Simulation summary

Q: What does DFT-LDA give for a sheet of MoTe2 (+1.6% uniaxial strain in its plane, at right angles to a shortest lattice vector, other dimensions held)?
A: The me* is 0.52 m0.

Q: What does DFT (PBEsol) give for AlNbO4 in No. 113?
A: The me* is 2.35 m0.

Task: estimate the GLLB-SC result for InGaO3 in No. 148 ((0001) in-plane biaxial strain of +2.4%, no out-of-plane cell relaxation).
Answer: me* 0.23 m0

Task: estimate the DFT (PBE) result for alpha-GaAsO4 in No. 152 ((11-20) in-plane biaxial strain of +3%, no out-of-plane cell relaxation).
Answer: me* 0.46 m0